First-principles data

Formula & Case & Method & Remark & Result \\
\hline
Sn-doped GaSb (F-43m, 5.5×10²⁰ cm⁻³, 3.12% of Sb sites substituted) & without spin-orbit coupling, r2SCAN+rVV10 cell size and shape kept as before doping, periodically spaced neutral dopants & TASK on r2SCAN geometries & not checked against measurements & position of the L conduction-band minimum relative to Ec before doping 0.225 eV; doping-induced shift of the L valley relative to the conduction band edge -0.021 eV; position of the conduction band's Δ minimum (k = 0.81 ΓX) with respect to Ec before doping 0.684 eV; change from undoped to doped in the band-edge-referenced energy of the conduction valley 0.81 of the way from the zone centre to X -0.034 eV \\
Sn-doped AlSb (F-43m, 2.7×10²⁰ cm⁻³, 1.56% of Al sites substituted) & without spin-orbit coupling, r2SCAN+rVV10 cell size and shape kept as before doping, periodically spaced neutral dopants & r2SCAN & not checked against measurements & position of the L conduction-band minimum relative to Ec before doping 0.229 eV; height of the zone-center valley above the bottom of the conduction band in the pure host 0.626 eV \\
C-doped GaP (F-43m, 7.7×10²⁰ cm⁻³, 3.12% of P sites substituted) & periodic dopants in the neutral charge state, lattice vectors of the r2SCAN-relaxed undoped host, spin-orbit effects omitted & LAK on r2SCAN geometries & not checked against measurements & position of the L conduction-band minimum relative to Ec before doping 0.230 eV; doping-induced shift of the L valley relative to the conduction band edge -0.048 eV; height of the zone-center valley above the bottom of the conduction band in the pure host 0.665 eV; dopant-induced change in the offset of the zone-center conduction valley from the band edge -0.077 eV \\
Se-doped SiGe (F-43m, 7.3×10²⁰ cm⁻³, 3.12% of Ge sites substituted) & non-SOC calculation, ordered alloy host at its undoped r2SCAN lattice constants, periodic neutral impurity array & LAK on r2SCAN geometries & not checked against measurements; its carriers are neither clearly free nor bound & position of the L conduction-band minimum relative to Ec before doping 0.451 eV \\
In-doped GaP (F-43m, 7.7×10²⁰ cm⁻³, 3.12% of Ga sites substituted) & periodic dopants in the neutral charge state, lattice vectors of the r2SCAN-relaxed undoped host, spin-orbit effects omitted & TASK on r2SCAN geometries & not checked against measurements & position of the L conduction-band minimum relative to Ec before doping 0.232 eV; doping-induced shift of the L valley relative to the conduction band edge 0.009 eV; height of the zone-center valley above the bottom of the conduction band in the pure host 0.797 eV; dopant-induced change in the offset of the zone-center conduction valley from the band edge 0.034 eV \\
GaP (F-43m) with S on 1.56% of the P sites (3.9×10²⁰ cm⁻³) & periodic array of neutral dopants, at the undoped r2SCAN lattice, no spin-orbit coupling & LAK on r2SCAN geometries & not checked against measurements & position of the L conduction-band minimum relative to Ec before doping 0.229 eV; doping-induced shift of the L valley relative to the conduction band edge 0.014 eV; height of the zone-center valley above the bottom of the conduction band in the pure host 0.660 eV; dopant-induced change in the offset of the zone-center conduction valley from the band edge 0.067 eV \\
In-doped GaSb (F-43m, 5.5×10²⁰ cm⁻³, 3.12% of Ga sites substituted) & without spin-orbit coupling, r2SCAN+rVV10 cell size and shape kept as before doping, periodically spaced neutral dopants & LAK on r2SCAN geometries & not checked against measurements & position of the L conduction-band minimum relative to Ec before doping 0.126 eV; doping-induced shift of the L valley relative to the conduction band edge -0.008 eV; position of the conduction band's Δ minimum (k = 0.81 ΓX) with respect to Ec before doping 0.455 eV; change from undoped to doped in the band-edge-referenced energy of the conduction valley 0.81 of the way from the zone centre to X -0.016 eV \\
GaSb (F-43m) with Hg on 3.12% of the Ga sites (5.5×10²⁰ cm⁻³) & periodic array of neutral dopants, at the undoped r2SCAN+rVV10 lattice, no spin-orbit coupling & r2SCAN & not checked against measurements & position of the L conduction-band minimum relative to Ec before doping 0.194 eV; doping-induced shift of the L valley relative to the conduction band edge 0.000 eV; position of the conduction band's Δ minimum (k = 0.81 ΓX) with respect to Ec before doping 0.557 eV; change from undoped to doped in the band-edge-referenced energy of the conduction valley 0.81 of the way from the zone centre to X 0.004 eV \\